{"formula": "AcNp2O8", "sg": "Cm, No. 8", "xc": "r2SCAN+U", "heat of formation [eV/atom]": -2.90}
{"formula": "C6H18F4GeP2", "sg": "P2_1/c, No. 14", "xc": "r2SCAN+rVV10", "heat of formation [eV/atom]": -0.63}